Computed values

LAK run on CoGe2 (Fm-3m) finished: electronic DOS in a window of about ±0.4 eV centered on the Fermi energy = 0.537 states/eV per atom
r2SCAN meta-GGA run on Ru4Ni2AlIn5 (#139) finished: electronic DOS in a window of about ±0.4 eV centered on the Fermi energy = 0.682 states/eV per atom